Computed values

We ran HSE06 on Cd$_4$PdZnPt$_6$Y$_4$ (space group Cm) (remark: doubtful: it includes the strain energy of another functional's geometry) and found that its ΔE$_{mix}$ vs. P3m1 Y$_2$Pt$_3$PdCd$_2$ and P3m1 Y$_2$Pt$_3$ZnCd$_2$ is -0.970 meV atom⁻¹.